Computed values

Compound & Method & Remark & Activation energy including any defect formation (along [0001]) [eV] \\
\hline
In diffusion along the Σ7 (21-30)[0001] symmetric tilt grain boundary in hcp Ru & DFT-r2SCAN & this method missed its lab check & 3.53 \\